{"formula": "InGaZnO₄ in a low-density amorphous state at 5.53 g/cm³", "case": "O atom (bonded to 2 Ga and 1 Zn; 3.34 Å from the defect) at an O vacancy holding two H (charge +2; as one H on metal and a hydroxyl; the missing O was bonded to 1 Ga and 2 Zn; nearest metals Ga at 2.1 Å, Zn at 2.2 Å, Zn at 2.5 Å, Zn at 3.3 Å and Ga at 3.9 Å)", "xc": "DFT-r2SCAN", "remark": "not checked against measurements; a learned potential made the glass; without the cell's charged background, about 0.2 eV higher per unit of positive charge; with the core hole its sign may differ", "O 1s XPS binding energy shift (initial-state approximation) referenced to the mean of all O sites in the defect-free film [eV]": 0.15, "O 1s binding energy shift without final-state effects, relative to the same atom in the absence of the defect [eV]": 0.36}